First-principles data

- α-cristobalite SiO$_{2}$(101) with a single-silanol density of 4.9 nm⁻², reaction O-Ge(OEt)3* + NH3 → O-Ge(NH2)(OEt)2* + EtOH (co-reactant's ligand exchange; following O-H* + Ge(OEt)4 → O-Ge(OEt)3* + EtOH; the grafted Ge is bonded to one O of the surface), simulation cell of area 1.63 nm²: HSE06-D3(BJ)//r2SCAN+rVV10 (remark: r2SCAN+rVV10 missed its lab check on barriers; a higher saddle may lie on the way) E(TS) − E(adsorbed reactants) 0.88 eV, E$_{TS}$ relative to the separated reactants 0.13 eV, transition-state energy relative to the adsorbed products 0.51 eV, overall barrier for reaction and desorption, taken as the largest uphill energy difference from any earlier to any later state 1.18 eV